{"formula": "OH/Ta(110), clean surface", "case": "intact molecule, surface coverage 0.81 nm^-2", "xc": "r2SCAN+rVV10", "remark": "at best metastable, as a reacted form is lower in r2SCAN+rVV10", "E_def,surf [eV]": 0.09, "adsorbate deformation energy [eV]": 0.01, "interaction energy between the distorted adsorbate and distorted surface [eV]": -5.40, "nonlocal dispersion contribution to the adsorption energy [eV]": -0.14, "ΔZPE of adsorption [eV]": 0.14, "highest harmonic vibrational frequency of the adsorbate [cm⁻¹]": 3759}
{"formula": "adsorbed HBr on an isolated S-deficient MoS2 monolayer, one out of every 16 upper-face S atoms being absent", "case": "intact molecule, surface coverage 0.72 nm^-2", "xc": "r2SCAN+rVV10", "E_def,surf [eV]": 0.00, "adsorbate deformation energy [eV]": 0.01, "interaction energy between the distorted adsorbate and distorted surface [eV]": -0.28, "nonlocal dispersion contribution to the adsorption energy [eV]": -0.16, "ΔZPE of adsorption [eV]": 0.02, "highest harmonic vibrational frequency of the adsorbate [cm⁻¹]": 2407}
{"formula": "H atom adsorbed on bare In0.5Ga0.5As(110)", "case": "coverage of 0.69 nm⁻²", "xc": "r2SCAN+rVV10", "remark": "the alloy is an ordered stand-in", "E_def,surf [eV]": 1.26, "interaction energy between the distorted adsorbate and distorted surface [eV]": -3.13, "nonlocal dispersion contribution to the adsorption energy [eV]": -0.01, "ΔZPE of adsorption [eV]": 0.20, "highest harmonic vibrational frequency of the adsorbate [cm⁻¹]": 2156}
{"formula": "thiophene adsorbed on Si0.5Ge0.5(100)-(2×1), with one H on each dimer atom", "case": "intact molecule, surface coverage 0.82 nm^-2", "xc": "r2SCAN+rVV10", "remark": "one random arrangement of the alloy", "E_def,surf [eV]": 0.01, "adsorbate deformation energy [eV]": 0.00, "interaction energy between the distorted adsorbate and distorted surface [eV]": -0.32, "nonlocal dispersion contribution to the adsorption energy [eV]": -0.23}
{"formula": "HfCp(NMe2)3 adsorbed on bare AlN(10-10)", "case": "coverage 0.59 per nm², intact", "xc": "r2SCAN+rVV10", "remark": "partly dissociated, with a bond stretched by over 18%; at best metastable, as a reacted form is lower in r2SCAN+rVV10", "E_def,surf [eV]": 1.99, "adsorbate deformation energy [eV]": 6.09, "interaction energy between the distorted adsorbate and distorted surface [eV]": -12.30, "nonlocal dispersion contribution to the adsorption energy [eV]": -1.08}
{"formula": "LaCp3 adsorbed on hydroxylated α-Al2O3(0001), with 15.3 bridging OH per nm²", "case": "intact molecule, surface coverage 0.73 nm^-2", "xc": "r2SCAN+rVV10", "E_def,surf [eV]": 0.15, "adsorbate deformation energy [eV]": 0.37, "interaction energy between the distorted adsorbate and distorted surface [eV]": -1.73, "nonlocal dispersion contribution to the adsorption energy [eV]": -0.76}
{"formula": "N(ads) on bare Ru(0001), atomic adsorption", "case": "coverage of 0.99 nm⁻²", "xc": "r2SCAN+rVV10", "E_def,surf [eV]": 0.27, "interaction energy between the distorted adsorbate and distorted surface [eV]": -6.39, "nonlocal dispersion contribution to the adsorption energy [eV]": -0.12, "ΔZPE of adsorption [eV]": 0.09, "highest harmonic vibrational frequency of the adsorbate [cm⁻¹]": 550}
{"formula": "benzene adsorbed on bare Rh(111)", "case": "intact molecule, surface coverage 1.01 nm^-2", "xc": "r2SCAN+rVV10", "E_def,surf [eV]": 0.39, "adsorbate deformation energy [eV]": 0.96, "interaction energy between the distorted adsorbate and distorted surface [eV]": -4.15, "nonlocal dispersion contribution to the adsorption energy [eV]": -0.71}
{"formula": "MoOCl4 adsorbed on Co(0001), with a full layer of H in fcc hollows", "case": "coverage 1.19 per nm², intact", "xc": "r2SCAN+rVV10", "E_def,surf [eV]": 0.03, "adsorbate deformation energy [eV]": 0.08, "interaction energy between the distorted adsorbate and distorted surface [eV]": -1.14, "nonlocal dispersion contribution to the adsorption energy [eV]": -0.53, "ΔZPE of adsorption [eV]": 0.00, "highest harmonic vibrational frequency of the adsorbate [cm⁻¹]": 1063}
{"formula": "BCl2 adsorbed on bare Cu(111)", "case": "coverage 1.14 per nm², intact", "xc": "r2SCAN+rVV10", "remark": "a lower site may have been missed", "E_def,surf [eV]": 0.03, "adsorbate deformation energy [eV]": 0.24, "interaction energy between the distorted adsorbate and distorted surface [eV]": -2.83, "nonlocal dispersion contribution to the adsorption energy [eV]": -0.33, "ΔZPE of adsorption [eV]": 0.02, "highest harmonic vibrational frequency of the adsorbate [cm⁻¹]": 705}
{"formula": "MgCp2 adsorbed on bare β-Ga2O3(010)", "case": "intact molecule, surface coverage 0.73 nm^-2", "xc": "r2SCAN+rVV10", "remark": "partly dissociated, with a bond stretched by over 18%; the surface is metastable, as it has a lower form", "E_def,surf [eV]": 1.72, "adsorbate deformation energy [eV]": 3.63, "interaction energy between the distorted adsorbate and distorted surface [eV]": -8.65, "nonlocal dispersion contribution to the adsorption energy [eV]": -0.69}
{"formula": "N2H4 adsorbate on a hydroxylated monoclinic ZrO2(-111) surface with a bridging OH coverage of 4.5 per nm²", "case": "intact molecule, surface coverage 0.75 nm^-2", "xc": "r2SCAN+rVV10", "E_def,surf [eV]": 0.16, "adsorbate deformation energy [eV]": 0.07, "interaction energy between the distorted adsorbate and distorted surface [eV]": -1.63, "nonlocal dispersion contribution to the adsorption energy [eV]": -0.23, "ΔZPE of adsorption [eV]": 0.09, "highest harmonic vibrational frequency of the adsorbate [cm⁻¹]": 3540}